Simulation summary

At the HSE06+D3 level, SbGaCl6 in C2 shows a mean bond length between the Sb site and its 6 nearest neighbours of 2.654 angstrom.
At the HSE06 level, Ba2SbTaO6 in C2/m shows a mean bond length between the Sb site and its 6 nearest neighbours of 2.280 angstrom.